First-principles data

(110) NaMgAu$_5$ surface (I$\bar{4}$m2) by DFT-r2SCAN => *COOH adsorption energy ΔE from r2SCAN -0.96 eV, *HCOO adsorption energy ΔE from r2SCAN -1.62 eV, E$_{ads}$(COOH) − E$_{ads}$(HCOO) (r2SCAN) 0.66 eV
SrMgAu5 (I-4m2), (110) surface by DFT-r2SCAN => *COOH adsorption energy ΔE from r2SCAN -1.23 eV, *HCOO adsorption energy ΔE from r2SCAN -2.41 eV, E$_{ads}$(COOH) − E$_{ads}$(HCOO) (r2SCAN) 1.178 eV